Calculated properties

Crystal & Case & Theory & Remark & Result \\
\hline
HCOO adsorbed on Mo(111) & A = 1.2 nm² & r2SCAN+rVV10//rev-vdW-DF2 & lies above a mixture of thinner and denser layers in rev-vdW-DF2 & average formation energy per adsorbate at a coverage of 10.0 nm⁻², relative to gas-phase H$_2$O, CH$_4$ and H$_2$ 0.79 eV \\
atomic C adlayer on Ru(10-15) & A = 1.35 nm² & optB88-vdW//rev-vdW-DF2 & the surface itself rearranges; lies above a mixture of thinner and denser layers in rev-vdW-DF2 & average formation energy per adsorbed species at 11.8 per square nanometre, relative to CH$_4$ and H$_2$ in the gas phase 1.58 eV \\
adsorbed OH on the Si-terminated (112) surface of tetragonal MoSi$_2$ & A = 1.24 nm² & optB88-vdW//rev-vdW-DF2 & not checked against measurements; the surface itself rearranges; at best metastable in rev-vdW-DF2 & average formation energy per adsorbed species at 14.5 per square nanometre, relative to H$_2$O and H$_2$ in the gas phase -1.08 eV; average formation energy per adsorbed species at 19.4 per square nanometre, relative to H$_2$O and H$_2$ in the gas phase -0.88 eV \\
an adlayer of atomic I on Ir(111) & 1.03 nm² cell & rev-vdW-DF2 & - & average formation energy per adsorbate at a coverage of 1.0 nm⁻², relative to gas-phase I2 -2.01 eV; average formation energy per adsorbate at a coverage of 1.9 nm⁻², relative to gas-phase I2 -1.96 eV; average formation energy per adsorbate at a coverage of 2.9 nm⁻², relative to gas-phase I2 -1.92 eV; average formation energy per adsorbate at a coverage of 3.9 nm⁻², relative to gas-phase I2 -1.89 eV; average formation energy per adsorbate at a coverage of 4.8 nm⁻², relative to gas-phase I2 -1.80 eV; average formation energy per adsorbate at a coverage of 5.8 nm⁻², relative to gas-phase I2 -1.71 eV \\
an adlayer of atomic F on Si/Ti-terminated C54-TiSi2(131) (axes a < b < c) & 1.11 nm² cell & rev-vdW-DF2 & not checked against measurements & average formation energy per adsorbate at a coverage of 0.9 nm⁻², relative to gas-phase F$_2$ -4.71 eV; average formation energy per adsorbate at a coverage of 3.6 nm⁻², relative to gas-phase F$_2$ -4.42 eV; average formation energy per adsorbate at a coverage of 5.4 nm⁻², relative to gas-phase F$_2$ -4.21 eV; average formation energy per adsorbate at a coverage of 7.2 nm⁻², relative to gas-phase F$_2$ -4.09 eV; average formation energy per adsorbate at a coverage of 9.0 nm⁻², relative to gas-phase F$_2$ -4.04 eV; average formation energy per adsorbate at a coverage of 10.9 nm⁻², relative to gas-phase F$_2$ -3.99 eV \\
CH$_3$O adsorbed on Rh(211) & A = 1.07 nm² & rev-vdW-DF2 & the surface itself rearranges; lies above a mixture of thinner and denser layers in rev-vdW-DF2 & average formation energy per adsorbate at a coverage of 11.2 nm⁻², relative to gas-phase CH$_4$, H$_2$O and H$_2$ 1.40 eV \\
an adlayer of atomic B on Ni(111) & 0.85 nm² cell & rev-vdW-DF2 & not checked against measurements; the surface itself rearranges; lies above a mixture of thinner and denser layers in rev-vdW-DF2 & average formation energy per adsorbed species at 4.7 per square nanometre, relative to BH$_3$ and H$_2$ in the gas phase -1.36 eV \\
an adlayer of atomic Cl on Ni/Si-terminated NiSi(111) & 1.16 nm² cell & r2SCAN+rVV10//rev-vdW-DF2 & not checked against measurements; the surface itself rearranges; may be far too high, as forms that rebuild the surface were set aside & average formation energy per adsorbate at a coverage of 12.1 nm⁻², relative to gas-phase Cl$_2$ -1.55 eV \\